First-principles data

PBEsol + Kubo-Greenwood run on YAl in Cmcm, aluminum atoms randomly occupying yttrium lattice sites, 6.2 defects per 100 lattice sites, i.e. 12% of the Y sublattice, static lattice, directionally averaged (remark: even the perfect host changes shape in PBEsol, so it may not keep this structure; the lattice partly rebuilt itself on relaxing; a cell changed shape, which a film might not allow) finished: residual resistivity = 138 μΩ cm, residual resistivity per defect concentration = 22 μΩ cm per % of sites
PBEsol + Kubo-Greenwood run on ruthenium metal (Ru) in P63/mmc, nickel atoms randomly occupying ruthenium lattice sites, concentration of 12.0 per 100 host sites, no thermal vibrations, isotropic average finished: residual resistivity = 29.1 μΩ cm, residual resistivity per defect concentration = 2.4 μΩ cm per % of sites
r2SCAN + Kubo-Greenwood on PBEsol geometries run on amorphous Ru36W54N10, melt-quenched, atoms at rest (remark: this method missed its lab check on glasses; a learned potential made the glass) finished: residual resistivity = 137 μΩ cm
r2SCAN + Kubo-Greenwood on PBEsol geometries run on amorphous Ni48Al12O40, melt-quenched, begun with parallel moments, atoms at rest, two spin channels in parallel (remark: the same calculation in PBEsol missed its lab check on glasses; the cells have too few levels near the Fermi level for a sure extrapolation; spin mixing could raise it; the true value may be far higher, owing to localization; functionals differ widely on it; its elements have begun to separate, so it may depend on the cell's size; this functional tends to overestimate metals' moments; a learned potential made the glass) finished: residual resistivity = 846 μΩ cm